Relaxed structures from a DFT study of interstitial O near the interface of Al2O3 on Al0.25Ga0.75N(0001)

They can include metastable forms and reference structures, such as a clean host or a free molecule. Learned potentials proposed many of the starting structures, and made any amorphous part.

A periodic cell (Al142Ga112H8N150O159), relaxed in HSE06:
571
Lattice="11.037 11.47 0 -11.92 11.47 0 -0.3357 -0.4538 23.5157" pbc="T T T"
N -8.433 12.36 0.021
N 3.045 12.355 0.018
N 5.13 14.65 0.045
N 2.526 4.001 0.125
N -0.532 4.796 0.119
N -3.642 5.496 0.073
N 0.797 10.092 0.067
N -6.347 14.652 0.051
N 2.085 15.469 0.122
N -0.973 16.266 0.117
N -4.081 16.967 0.075
N 0.359 21.565 0.067
N 0.353 1.685 0.206
N 4.707 6.291 0.21
N -4.564 8.596 0.191
N 6.917 8.595 0.192
N -0.089 13.153 0.205
N -3.2 13.871 0.159
N 8.277 13.869 0.156
N 4.264 17.763 0.208
N 1.731 7.082 0.288
N -1.444 7.846 0.329
N -7.535 9.333 0.255
N 3.944 9.328 0.26
N -2.369 10.924 0.331
N 9.112 10.924 0.331
N -5.39 11.637 0.325
N 6.088 11.633 0.323
N 1.29 18.553 0.284
N -1.882 19.317 0.329
Al -6.751 12.933 0.733
Al 4.726 12.928 0.729
Ga 1.737 13.649 0.725
Ga -9.741 13.652 0.728
Ga -4.577 15.191 0.692
Ga 6.9 15.189 0.688
Ga -1.008 3.007 0.751
Ga 1.217 5.255 0.808
Ga -1.914 6.002 0.808
Ga -4.946 6.766 0.782
Ga -8.916 10.628 0.761
Ga 2.561 10.623 0.761
Ga -0.527 11.34 0.809
Ga -1.448 14.478 0.753
Ga -7.604 15.936 0.773
Ga 3.874 15.936 0.768
Ga 0.776 16.726 0.805
Ga -2.352 17.472 0.808
Ga -5.386 18.235 0.784
Al 3.04 19.047 0.848
Ga -0.967 22.811 0.809
Al 3.483 7.573 0.852
Ga 0.349 8.353 0.854
Ga -2.818 9.096 0.9
Ga 8.663 9.095 0.899
Al -5.819 9.839 0.865
Al 5.66 9.836 0.866
Al -3.642 12.191 0.885
Al 7.835 12.189 0.882
Ga -0.089 19.825 0.853
N -0.975 2.969 2.704
N 4.306 4.491 2.735
N -4.967 6.801 2.737
N 6.513 6.797 2.741
N 3.391 7.558 2.739
N -8.935 10.671 2.723
N 2.543 10.666 2.723
N -6.757 12.868 2.679
N 4.72 12.863 2.674
N -9.776 13.641 2.706
N 1.705 13.638 2.701
N -1.411 14.441 2.708
N -4.531 15.196 2.694
N 6.945 15.196 2.688
N 3.865 15.962 2.728
N 2.949 19.034 2.736
N 1.229 5.301 2.763
N -1.879 6.015 2.763
N 0.384 8.307 2.795
N -2.763 9.091 2.817
N 8.716 9.089 2.816
N -5.828 9.894 2.751
N 5.65 9.889 2.751
N -0.538 11.37 2.753
N 10.94 11.37 2.751
N -3.687 12.154 2.764
N 7.789 12.151 2.76
N 0.791 16.773 2.758
N -2.314 17.484 2.763
N -0.055 19.779 2.794
Ga 0.353 1.698 3.35
Ga -7.619 9.369 3.348
Ga 3.858 9.364 3.349
Al -5.426 11.656 3.341
Al 6.05 11.651 3.337
Al -8.484 12.403 3.338
Al 2.992 12.398 3.336
Ga 8.28 13.945 3.349
Ga -6.29 14.667 3.327
Ga 5.186 14.663 3.318
Ga 2.1 15.445 3.343
Ga 2.541 3.976 3.35
Ga -0.543 4.746 3.375
Ga -3.66 5.503 3.353
Ga 4.745 6.282 3.359
Al 1.673 7.045 3.374
Ga -1.42 7.807 3.38
Ga -4.535 8.581 3.405
Ga 6.945 8.578 3.405
Ga 0.801 10.114 3.398
Ga -2.323 10.89 3.392
Ga 9.154 10.889 3.388
Ga -0.083 13.167 3.353
Ga -3.192 13.947 3.354
Ga -0.977 16.218 3.379
Ga -4.094 16.973 3.357
Ga 4.301 17.755 3.35
Al 1.233 18.515 3.374
Ga -1.858 19.276 3.38
Ga 0.361 21.587 3.396
N 6.068 11.643 5.238
N -5.407 11.653 5.244
N 0.296 1.718 5.306
N -2.712 2.472 5.309
N 2.534 3.975 5.308
N -0.571 4.703 5.334
N -3.684 5.543 5.307
N -6.695 6.315 5.308
N 4.789 6.309 5.321
N 1.657 7.035 5.273
N -1.452 7.837 5.331
N -7.646 9.389 5.3
N 3.83 9.379 5.301
N -10.659 10.127 5.342
N 0.818 10.123 5.345
N -2.312 10.838 5.346
N 9.162 10.835 5.34
N -8.521 12.368 5.257
N 2.955 12.361 5.255
N -0.133 13.189 5.311
N -3.14 13.945 5.314
N -6.282 14.689 5.291
N 5.191 14.681 5.277
N 2.096 15.444 5.296
N -0.996 16.176 5.34
N -4.11 17.013 5.311
N 1.218 18.505 5.273
N -1.889 19.306 5.331
N -4.499 8.564 5.356
N 6.981 8.559 5.356
Ga 2.079 2.183 5.935
Al -0.992 2.953 5.937
Ga -4.077 3.732 5.912
Ga 4.31 4.505 5.906
Ga 1.199 5.256 5.935
Ga -1.892 6.027 5.912
Al -4.961 6.808 5.906
Al 6.53 6.802 5.908
Ga -8.057 7.584 5.913
Ga 3.42 7.575 5.92
Ga 0.338 8.324 5.936
Al -2.752 9.085 5.928
Al 8.729 9.082 5.924
Ga -5.854 9.872 5.913
Ga 5.622 9.863 5.912
Al -8.934 10.634 5.924
Al 2.544 10.625 5.926
Ga -3.64 12.15 5.923
Ga 7.832 12.145 5.918
Ga -6.751 12.903 5.907
Ga 4.725 12.896 5.896
Ga 1.651 13.659 5.942
Al -1.416 14.427 5.942
Ga -4.504 15.204 5.918
Ga 3.87 15.976 5.887
Ga 0.778 16.722 5.947
Ga -2.317 17.495 5.921
Ga -0.099 19.797 5.933
Ga -0.101 -0.087 5.954
Ga -0.536 11.387 5.959
N -1.006 2.895 7.849
N -4.961 6.814 7.794
N 6.545 6.803 7.794
N -2.733 9.098 7.824
N 8.753 9.093 7.819
N -8.917 10.615 7.827
N 2.563 10.596 7.828
N 4.71 12.912 7.848
N 3.822 15.968 7.828
N -0.072 -0.063 7.909
N 2.029 2.215 7.909
N -4.057 3.701 7.865
N 4.255 4.494 7.868
N 1.212 5.225 7.904
N -1.888 6.016 7.851
N -8.052 7.628 7.866
N 3.426 7.606 7.877
N 0.341 8.307 7.887
N -5.899 9.886 7.861
N 5.574 9.866 7.86
N -0.499 11.415 7.917
N -3.638 12.174 7.882
N 7.828 12.166 7.876
N -6.766 12.929 7.863
N 1.618 13.693 7.92
N -1.411 14.373 7.853
N -4.47 15.172 7.87
N 0.811 16.696 7.925
N -2.295 17.481 7.865
N -0.095 19.786 7.883
Al 2.53 3.967 8.425
Ga -6.732 6.301 8.412
Ga 4.773 6.303 8.42
Ga -4.526 8.623 8.435
Ga 6.963 8.621 8.427
Ga -6.278 14.714 8.45
Ga 5.172 14.703 8.435
Al 0.296 1.674 8.53
Al -2.757 2.44 8.452
Ga -0.617 4.712 8.485
Ga -3.661 5.526 8.463
Ga 1.668 7.038 8.508
Ga -1.432 7.789 8.502
Al -7.626 9.385 8.465
Al 3.849 9.363 8.477
Ga -10.675 10.096 8.532
Ga 0.804 10.086 8.535
Ga -2.285 10.883 8.494
Ga 9.181 10.879 8.494
Ga -5.423 11.67 8.507
Ga 6.046 11.654 8.496
Ga -8.534 12.403 8.509
Ga 2.951 12.383 8.508
Al -0.106 13.153 8.539
Al -3.157 13.912 8.451
Al 2.129 15.437 8.476
Ga -1.007 16.186 8.504
Ga -4.068 16.992 8.472
Ga 1.235 18.524 8.503
Ga -1.861 19.264 8.503
N -2.752 2.452 10.334
N 2.28 3.86 10.315
N -6.728 6.282 10.334
N 4.873 6.347 10.329
N -3.087 13.912 10.334
N -3.717 5.543 10.411
N -4.548 8.709 10.37
N 6.962 8.736 10.36
N -7.627 9.421 10.362
N 3.845 9.385 10.375
N -2.256 10.874 10.437
N 9.194 10.876 10.439
N -6.209 14.749 10.379
N 5.142 14.737 10.372
N 2.21 15.445 10.388
N -4.078 17.007 10.43
N 0.211 1.628 10.482
N -0.735 4.688 10.451
N 1.685 6.993 10.486
N -1.426 7.751 10.45
N -10.63 10.049 10.5
N 0.85 10.028 10.501
N -5.463 11.694 10.469
N 6 11.667 10.454
N 2.926 12.347 10.478
N -8.555 12.38 10.486
N -0.116 13.137 10.491
N -1.03 16.164 10.479
N 1.251 18.5 10.477
N -1.85 19.233 10.453
Ga -4.099 3.716 10.91
Ga 1.054 5.219 10.895
Ga -4.409 15.16 10.928
Ga 0.803 16.671 10.89
Al -1.084 2.912 11.034
Ga -5.001 6.881 10.958
Ga 6.588 6.936 10.962
Ga -7.99 7.606 10.969
Ga 3.503 7.553 10.992
Ga -2.734 9.106 10.995
Ga 8.759 9.112 11.007
Al -5.889 9.924 10.988
Al 5.583 9.903 10.988
Ga -6.794 13.024 11.038
Ga 4.677 12.978 11.023
Al -1.422 14.39 11.042
Al 3.933 16.033 10.987
Ga 1.971 2.115 11.071
Ga 0.335 8.245 11.146
Al -8.923 10.605 11.106
Al 2.553 10.584 11.111
Ga -3.627 12.145 11.059
Ga 7.814 12.143 11.055
Ga 1.656 13.691 11.064
Al -7.118 16.171 11.141
Ga -0.095 19.728 11.145
Ga -2.003 6.016 11.171
Ga -12.014 11.26 11.18
Ga -0.496 11.275 11.181
Ga -2.354 17.485 11.182
O 3.176 4.247 11.381
H -3.563 12.135 12.597
H 7.841 12.157 12.595
O 0.983 4.953 12.711
O -4.888 7.371 12.721
O 6.647 7.411 12.727
O -6.155 9.923 12.727
O 5.323 9.913 12.728
O 6.885 14.847 12.746
O 0.735 16.469 12.723
O 3.921 7.427 12.784
O -7.606 7.491 12.771
O -2.406 8.966 12.817
O 4.307 13.483 12.846
O -4.487 14.757 12.753
O 4.288 16.232 12.755
O -2.815 20.443 12.827
O -1.11 2.943 12.863
O -8.885 10.798 12.898
O 2.588 10.78 12.905
O -7.13 13.527 12.858
O -1.462 14.438 12.871
O -6.771 16.346 12.878
O 1.846 2.359 12.988
O -2.501 6.126 13.011
O 0.24 7.864 13.046
O -0.237 10.723 12.991
O 1.459 13.9 12.99
O -2.897 17.595 13.013
O -0.676 22.211 12.99
O -0.187 19.353 13.051
Al 0.488 3.484 13.642
Al -3.331 7.667 13.557
Al 5.251 14.851 13.63
Al -3.727 19.141 13.578
Al -6.163 8.313 13.694
Al 5.338 8.304 13.705
Al -6.118 14.842 13.653
Al 0.11 15.034 13.67
Al -2.748 2.858 13.768
Al 4.076 6 13.837
Al 0.831 6.347 13.784
Al 4.162 10.747 13.84
Al -7.315 10.76 13.839
Al -3.081 14.301 13.762
Al 3.556 17.522 13.793
Al 0.407 17.848 13.788
Al -0.899 9.187 13.944
Al -8.57 13.67 13.949
Al -1.316 20.682 13.95
Al 2.902 13.616 13.986
Al 1.148 11.135 14.189
Al -10.324 11.18 14.178
O 2.43 6.12 14.618
O -3.192 12.744 14.635
O 8.26 12.75 14.625
O -0.79 16.83 14.602
O -0.391 5.447 14.663
O 1.978 17.642 14.655
Al -2.162 5.73 14.798
O -4.516 8.576 14.757
O 6.993 8.581 14.772
O -6.34 11.872 14.818
O 5.124 11.87 14.822
O -7.774 15.062 14.811
Al -2.573 17.18 14.799
O -6.373 6.794 14.91
O -7.239 9.323 14.866
O 4.251 9.317 14.866
O 3.73 14.977 14.853
O 5.118 6.825 14.959
O -1.922 7.626 14.996
O 2.687 12.133 14.986
O -8.777 12.179 14.961
O -2.308 19.076 14.997
O 0.455 0.813 15.068
O -2.447 3.974 15.055
O 0.75 9.633 15.123
O -1.985 10.193 15.117
O 9.501 10.203 15.124
O 0.027 12.261 15.077
O -5.204 14.376 15.125
O 6.28 14.381 15.077
O -2.872 15.427 15.056
O 0.323 21.142 15.122
Al -1.723 11.906 15.275
Al 9.74 11.926 15.261
O 0.804 3.366 15.38
Al -4.84 12.546 15.449
Al 6.622 12.551 15.442
O 0.42 14.82 15.406
O -3.962 5.858 15.547
O -4.379 17.33 15.542
Al -3.455 9.539 15.837
Al 8.035 9.552 15.855
Al -4.971 7.25 16.008
Al 6.539 7.257 16.026
Al -3.97 4.144 16.192
Al -4.394 15.618 16.197
Al -0.13 4.765 16.335
Al -7.378 12.229 16.346
Al -0.549 16.21 16.332
Al 2.369 6.334 16.396
O -4.178 11.011 16.414
O 7.296 11.019 16.42
Al 4.093 12.214 16.36
Al 1.924 17.819 16.425
Al 0.551 1.949 16.555
Al -7.448 9.036 16.554
Al 4.043 9.021 16.553
Al 0.127 13.399 16.566
Al -7.549 15.344 16.569
Al 3.917 15.319 16.595
O -8.962 8.104 16.73
O 2.528 8.088 16.711
O -1.16 1.296 16.781
Al 0.995 9.088 16.772
O -1.587 12.751 16.791
O -2.159 17.159 16.823
Al 0.558 20.593 16.77
O -1.741 5.71 16.855
O 0.77 6.128 16.904
Al -1.848 7.484 16.922
O 0.312 17.605 16.879
Al -2.257 18.94 16.917
O -3.503 8.184 16.993
O -5.75 12.794 17.045
O 5.725 12.806 17.039
O -3.909 19.651 16.993
O -8.082 13.746 17.111
O 3.382 13.723 17.139
O -6.174 7.949 17.223
O 5.335 7.968 17.243
O -5.974 15.892 17.232
O 5.493 15.875 17.236
O 3.29 5.117 17.282
O -0.669 8.771 17.307
O -7.523 10.667 17.294
O 3.967 10.653 17.303
O 2.836 16.579 17.29
O -1.1 20.249 17.303
O -0.199 3.424 17.555
O -0.634 14.881 17.558
O -2.982 3.707 17.675
O -3.411 15.174 17.677
Al -4.738 11.748 17.938
Al 6.736 11.761 17.939
Al -1.857 2.393 17.957
O -10.395 12.809 17.986
O 1.081 12.795 18.01
Al -2.292 13.853 17.959
O -9.908 9.813 18.362
O 1.571 9.793 18.358
Al -2.401 5.251 18.572
Al -2.83 16.716 18.567
O -3.419 12.575 18.653
O 8.058 12.582 18.658
Al -8.653 13.712 18.788
Al 2.821 13.697 18.816
O -1.754 7.14 18.891
Al -6.416 7.588 18.946
O -2.185 18.579 18.863
Al 5.07 7.589 18.954
Al -1.2 9.199 18.986
Al -1.629 20.693 18.974
O -5.573 10.702 19.089
O 5.912 10.71 19.095
Al -10.389 11.397 19.097
Al 1.084 11.373 19.102
Al -6.03 16.02 19.051
Al 5.445 16.016 19.057
O 2.109 3.598 19.208
Al 2.929 5.226 19.24
O -2.794 10.021 19.227
O 8.694 10.023 19.228
Al -7.394 10.577 19.211
Al 4.092 10.567 19.217
O -0.63 10.917 19.186
O 1.667 15.062 19.22
Al 2.486 16.69 19.247
O -1.067 22.407 19.178
Al 0.281 3.379 19.337
O 4.651 5.924 19.304
O -7.739 8.738 19.265
O 3.743 8.733 19.274
Al -0.159 14.834 19.343
O 4.206 17.393 19.304
O 1.688 6.566 19.376
O 1.247 18.038 19.363
O -0.912 2.071 19.484
O -0.839 4.852 19.506
Al 1.948 8.367 19.537
O -8.521 12.006 19.464
O 2.962 11.988 19.475
O -1.354 13.53 19.488
O -7.135 14.667 19.526
O 4.342 14.665 19.534
O -1.272 16.311 19.508
Al 1.502 19.843 19.527
O -3.955 5.121 19.582
Al -2.067 11.859 19.572
Al 9.413 11.871 19.572
O -4.39 16.591 19.578
Al -0.181 6.58 19.703
Al -4.37 9.6 19.73
Al 7.116 9.605 19.732
Al -0.621 18.046 19.697
O -4.992 8.013 19.814
O 6.494 8.018 19.821
O 0.125 8.434 19.969
O -0.322 19.904 19.956
O -10.335 11.13 21.018
O 1.145 11.118 21.019
O 0.548 3.539 21.219
O 3.046 5.037 21.176
O -7.502 10.535 21.189
O 3.986 10.528 21.198
O -5.213 13.474 21.229
O 6.267 13.477 21.227
O 0.104 14.998 21.224
O 2.6 16.508 21.177
O -9.434 8.593 21.347
O -2.635 11.998 21.296
O 8.849 12.002 21.296
O 2.049 8.588 21.356
O -8.516 13.675 21.436
O 2.959 13.669 21.43
Al -6.703 14.328 21.414
Al 4.776 14.326 21.42
O -6.132 16.149 21.426
O 5.342 16.15 21.427
O -2.55 3.768 21.481
Al -3.898 5.044 21.521
O -0.669 6.29 21.466
O -4.251 9.673 21.501
O 7.236 9.675 21.503
Al 2.74 11.84 21.549
O -2.992 15.236 21.481
Al -4.336 16.514 21.517
O -1.108 17.76 21.46
O -3.471 6.841 21.613
O -6.666 7.559 21.603
O 4.82 7.556 21.606
O -1.464 9.196 21.627
Al 0.473 9.515 21.631
Al -8.74 11.85 21.552
O -3.906 18.312 21.613
O -1.897 20.669 21.629
Al 0.032 20.994 21.631
Al -0.891 4.468 21.715
Al -1.333 15.936 21.712
Al 2.239 3.558 21.755
Al -4.864 7.991 21.761
Al 6.621 7.992 21.762
Al -3.597 13.509 21.778
Al 7.883 13.511 21.777
Al 1.796 15.023 21.753
Al 4.464 5.811 21.857
Al -7.814 8.927 21.903
Al 3.669 8.921 21.908
Al 4.019 17.283 21.856
Al -1.86 7.46 22.017
Al -2.74 10.394 22.026
Al 8.746 10.396 22.027
Al -2.296 18.931 22.017
H 0.013 1.209 22.703
H -0.432 12.678 22.702
H 1.365 6.652 22.785
H -5.698 11.164 22.817
H 5.779 11.157 22.814
H 0.923 18.123 22.78
